Within DD-RSH-CAM, a Pd$_\text{In}$ center in indium nitride (InN) (remark: this charge state isn't settled) is found to have a nearest-neighbour Pd–N distance, charge state +3 of 1.80 Å and a Pd displacement from the ideal lattice site, charge state +3 of 0.61 Å.